| formula | case | theory | remark | insertion energy of the intact molecule from the gas phase to a site beside the bond in the empty glass [eV] |
|---|---|---|---|---|
| amorphous GeS2 | reaction S-S + CH3OH → S-OCH3 + H-S of one molecule with one S-S bond, at one 2.05 Å bond picked as typical, with the attacked S bonded to 1 S and 1 Ge, and the leaving S to 1 S and 1 Ge at an angle of 93° to the bond | PBE0-D3(BJ) on r²SCAN+rVV10 geometries | not checked against measurements; a learned potential made the glass | -0.30 |